Simulation summary

compound & space group & theory & formation energy [eV per atom] \\
\hline
GaNb$_5$O$_{12}$ & Cmmm & DFT-r2SCAN & -2.68 \\
Hf$_2$MnCo$_3$ & R$\bar{3}$m & DFT-r2SCAN & -0.29 \\
Ba$_{35}$MgO$_{36}$ & P3m1 & r2SCAN0 & -2.71 \\
Pd$_3$Cu & Cmmm & DFT-r2SCAN & -0.05 \\
In$_{32}$Sb$_2$Te$_{15}$S$_{31}$ & Cm & HSEsol & -0.53 \\
La7AgCu16O32 & P2 & r2SCAN+U & -1.69 \\
La$_3$BiN & Pm$\bar{3}$m & r2SCAN+rVV10 & -1.18 \\
TlGaI$_4$ & P2$_1$/c & r2SCAN+rVV10 & -0.65 \\
Sm2SnSb & R-3m & DFT-r2SCAN & -1.04 \\
K2NaBiO4 & P2/c & r2SCAN+rVV10 & -1.53 \\
K$_2$PdSi$_5$S$_{12}$ & I4/mcm & DFT-r2SCAN & -0.92 \\
Sr$_6$MgCu$_{22}$ & Fm$\bar{3}$m & DFT-r2SCAN & 0.00 \\
HfSnS4 & P2/m & r2SCAN+rVV10 & -1.10 \\
ScRu2OsAlSi3 & P-1 & DFT-r2SCAN & -0.69 \\
HfGe$_7$O$_{16}$ & P2 & DFT-r2SCAN & -1.94 \\
MnReSbO7 & P-3 & r2SCAN+U+rVV10 & -1.82 \\